DFT results

With GFN1-xTB (tight binding), we obtain for MoVTi6C6N2 (Pm, #6) a mixing energy relative to Ti3MoC3N and Ti3VC3N in the R3m structure of -124.1 meV atom⁻¹.